First-principles data

formula  space group  system  theory  remark  result
Sr<sub>3</sub>Lu<sub>2</sub>O<sub>5</sub>Te  P4/mmm  -  PBEsol  -  cell volume per atom 18.5 A^3/atom
ordered In<sub>0.5</sub>Al<sub>0.5</sub>P  Pm  Mg<sub>In</sub> center (site 3 of 3), 1 in 6  r2SCAN+rVV10  -  energy of substitution 0.41 eV
ScGe3  Cmcm  (001) surface, 5.7 Å film  LDA  doubtful: it includes the strain energy of another functional's geometry  surface energy 1.36 J m-2
Ti<sub>3</sub>Cr<sub>3</sub>CN<sub>5</sub>  P3m1  V<sub>Cr</sub><sup>0</sup> center (site 3 of 3), 48-atom cell  HSE06  not the ground state  density of states N(E) averaged over approximately E<sub>F</sub> ± 0.4 eV 0.175 states/eV per atom; electron spin polarization in an energy window around E<sub>F</sub> 3.99 %; M<sub>tot</sub> per cell 30.05 μB; maximum atom-resolved spin moment 2.643 μB
Y<sub>3</sub>Pt<sub>2</sub>Ni  -  (110) film, about 12 Å thick ({110} on the underlying cubic axes), with Au for the outermost Pt  HSE06  -  calculated band gap 0.00 eV
Cr2MnZnF8  C2/m  neutral F vacancy (next to 1 Cr and 1 Mn), 24-atom cell  HSE06  not the ground state  mean radial displacement of the defect's first coordination shell (positive outward) -0.256 Å; largest atomic shift in the host crystal 0.484 Å
Au<sub>2</sub>Ag<sub>3</sub>(0001) slab  R-3m  11.8 Å film  PBEsol  -  surface energy 1.14 J m-2
ScAgCuAl  F-43m  V<sub>Al</sub><sup>0</sup> center, 32-atom cell, from the pure elements  PET-MAD-S 1.6 (machine-learned potential)  -  energy of formation 2.15 eV
HfFe<sub>4</sub>Al  F-43m  V<sub>Hf</sub><sup>0</sup> center, 24-atom cell, from the pure elements  SevenNet-l3i5 (machine-learned potential)  -  energy of formation 3.25 eV
vanadium(II) oxide(100) slab  P4/nmm  4.2 Å film  HISS  doubtful  work function Φ 3.53 eV
Sr<sub>2</sub>IrAuIn<sub>4</sub>  Amm2  V<sub>In</sub><sup>0</sup> center (12-fold site), 32-atom cell  r2SCAN+D3(BJ)+SOC  -  density of states N(E) averaged over approximately E<sub>F</sub> ± 0.4 eV 0.477 states/eV per atom
barium indium oxide  C2/m  Pb<sub>In</sub> center, 1 in 8  r²SCAN  -  energy of substitution 2.19 eV
Zr<sub>2</sub>Ag<sub>3</sub>(110) slab  I4/mmm  7.1 Å film  r²SCAN  -  surface energy 1.52 J m-2
ZrPtSi2  Cmcm  As substituting for Si (3-fold site), 1 in 36  r²SCAN  -  density of states N(E) averaged over approximately E<sub>F</sub> ± 0.4 eV 0.232 states/eV per atom
YSc<sub>2</sub>N<sub>3</sub>(100) slab  Cmcm  17.1 Å film  PBEsol  -  valence band maximum below the vacuum level 3.35 eV
Ir2Ni3Cu3Al8  P4mm  -  HSE06  -  density of states N(E) averaged over approximately E<sub>F</sub> ± 0.4 eV 0.252 states/eV per atom
ordered Hg<sub>0.5</sub>Zn<sub>0.5</sub>S(010) slab  Pna2<sub>1</sub>  7.9 Å film  EV93  -  valence band maximum below the vacuum level 5.64 eV
Sc<sub>4</sub>BBr<sub>3</sub>Cl<sub>2</sub>  P-1  I<sub>Br</sub> center (site 1 of 2), 1 in 9  LDA  doubtful: it includes the strain energy of another functional's geometry  energy of substitution 0.86 eV
cinnabar-type CdTe  P3121  Ga substituting for Cd, 1 in 12  r²SCAN  -  lattice parameter a 4.537 Å; c-axis lattice parameter 10.52 Å; average distance from the dopant site to its 4 nearest neighbors 2.826 Å; per-atom volume change ΔV/V<sub>0</sub> -0.202 %
AgTeI  C2/m  (110) surface, 11.7 Å film  PBEsol  doubtful  work function Φ 5.32 eV
GaBNP  P3m1  B<sub>Ga</sub><sup>0</sup> center, 36-atom cell, from the pure elements  r²SCAN  -  energy of formation 1.12 eV
Ti2VCN2  I4/mmm  Mo substituting for V, 1 in 5  LDA  -  density of states N(E) averaged over approximately E<sub>F</sub> ± 0.4 eV 0.430 states/eV per atom
ScMoO4F  C2/m  neutral O vacancy (site 2 of 3), 28-atom cell  HSE06  -  largest atomic shift in the host crystal 0.471 Å
NbRu<sub>2</sub>RhAl<sub>2</sub>  P4mm  -  r²SCAN  -  cell volume per atom 14.2 A^3/atom